Calculated properties

## loss of one I atom from adsorbed CH3I to the Ru(0001) surface, leaving CH3* and I*
RPBE//rev-vdW-DF2 results
activation barrier relative to the adsorbed reactant: 0.54 eV
apparent activation energy relative to the gas-phase reactant: 0.08 eV

## bixbyite indium(III) oxide in Ia-3, Ni-on-In substitution, charge 0, spin 1/2, on the In site with 6 O at a mean 2.18 Å, about Ci symmetry, nucleus: In with 6 O at 2.12 to 2.24 Å, 3.79 Å from the atom with the most spin, mean of 2 alike
r2SCAN on HSE06 geometries results
remark: the isotropic part lacks core polarization
isotropic part of the ¹¹⁵In hyperfine interaction: 21.8 MHz
¹¹⁵In anisotropic HF coupling A_aniso (A∥ = A_iso + 2A_aniso): -0.29 MHz

## zircon-type ZrSiO4, Na in an interstitial position, using elemental reference phases for the atomic chemical potentials
hybrid DFT (HSE06) results
remark: a lower state may be missing; not checked against measurements
defect formation energy at mid-gap: 1.10 eV
lowest-formation-energy charge state at midgap: 1 e
defect formation energy at the valence band maximum (q = +1): -2.12 eV
defect formation energy at the valence band maximum (q = 0): 3.60 eV

## surface reaction CH3NC(ads) + O(ads) → CH2NC(ads) + OH(ads) on Cu(111)
RPBE//rev-vdW-DF2 results
remark: not checked against measurements
reaction energy at infinite separation of the adsorbed species: 0.27 eV

## loss of F⁺ from gas-phase TaF4Cl⁺ leaving neutral TaF3Cl
ωB97M-V//ωB97X-D3(BJ) results
remark: not checked against measurements
0 K dissociation energy: 11.96 eV

## silicon carbide in F-43m, (110) APB, sheared in-plane away from the ideal structure, repeat length 30 Å
HSE06 on r2SCAN geometries results
remark: not checked against measurements; a shift away from the gap comes only from the repetition; not converged with the faults' spacing
calculated band-gap shrinkage: 0.840 eV
valence band maximum relative to that of the perfect crystal: 0.866 eV
ΔE_c relative to the perfect crystal (positive = higher in energy): 0.025 eV

## dissociative electron attachment to gas-phase SeH(vinyl) yielding C2H3⁻ and neutral SeH
ωB97M-V//ωB97X-D3(BJ) results
remark: not checked against measurements
thermodynamic threshold (T = 0 K): 2.36 eV

## gas-phase reaction Hf(MeCp)2(CH3)2 + B(OH)(OSiH3)2 → Hf(OB(OSiH3)2)(MeCp)(CH3)2 + MeCpH, second reactant: a molecular model of boron's hydroxyl; surface modeled: silica; MeCpH: 1-methylcyclopentadiene
ωB97X-D3(BJ) results
entropy change of the reaction at 298 K and 1 bar: 21.8 J/(mol K)
zero-point energy difference (products minus reactants): -9.8 kJ/mol

## a-InGaZnO4 (cooling rate 3 K/ps), Ga atom (bonded to 5 O at 1.84 to 2.29 Å), pristine, quenched model 4
LAK on r2SCAN geometries results
remark: such values missed their lab check; a learned potential made the glass
C_Q(⁷¹Ga): 17.5 MHz

## an extra Al atom in amorphous Ta40W35Si25, relaxed from the largest voids, mean over sites
DFT (r2SCAN) results
remark: a learned potential made the glass
Bader charge of Al at the saddle point of the lowest-barrier hop: 1.27 e
V_B(Al) at the TS of the lowest-E_a hop: 8.4 Å3
Al magnetic moment at the saddle point of the easiest hop: 0.0 μ_B
minimum Al–neighbour separation at the saddle point of the most facile hop: 2.37 angstrom

## gas-phase dissociation MoO2Cl(NEt2)⁻ → MoOCl(NEt2)⁻ + O
ωB97M-V//ωB97X-D3(BJ) results
remark: not checked against measurements
0 K dissociation energy: 6.65 eV

## Si(100)-(2×1), with one OH and one H on each dimer, and every OH on the same side of the row, C atom (in a molecule with no bond to the surface; bonded to 3 H and O) of intact adsorbed MeOH, coverage 0.85 per nm²
HSE06 ΔSCF on r2SCAN+rVV10 geometries results
remark: not checked against measurements
C 1s ΔBE vs. C bonded to 3 H and O in MeOH gas: -1.63 eV

## gas-phase abstraction Co(tmeda)Cl2 + SiH3 → Co(tmeda)Cl + SiH3Cl, tmeda: tetramethylethylenediamine
ωB97X-D3(BJ) results
ΔS‡(298 K, 1 bar) from separated reactants on the triplet surface: -172.8 J/(mol K)
zero-point component of ΔH‡ for the S = 1 pathway vs. separated reactants: 10.1 kJ/mol

## acid dissociation [Zn(C2H7NO)(H2O)4]²⁺ ⇌ [Zn(C2H7NO)(OH)(H2O)]⁺ + 2 H2O + H⁺ in water, ligand, in any protonation state: ethanolamine
DLPNO-CCSD(T)/CBS//B3LYP-D4 plus ωB97M-V/SMD solvation with no outer waters and a literature proton hydration energy results
remark: the same calculation in ωB97M-V/SMD missed its lab check; the method's mean absolute error on like measurements is 4.4 log units
pKa value at 25 °C: 6.4

## SiF2 adsorbed on the NiSi (010) facet terminated by nickel and silicon (b axis shortest, c axis longest)
optB88-vdW//rev-vdW-DF2 results
remark: the same calculation in rev-vdW-DF2 missed its lab check on binding energies; some starts fell apart, so it may be short-lived
harmonic ΔG_ads at 200 °C, 10 Pa: -0.84 eV
harmonic ΔG_ads at 300 °C, 10 Pa: -0.59 eV
harmonic ΔG_ads at 400 °C, 10 Pa: -0.33 eV

## the gas-phase dissociative electron attachment e⁻ + AlBr3(PMe3) → AlBr3⁻ + PMe3
PBE0-D3(BJ)//ωB97X-D3(BJ) results
remark: not checked against measurements
thermodynamic threshold (T = 0 K): 0.11 eV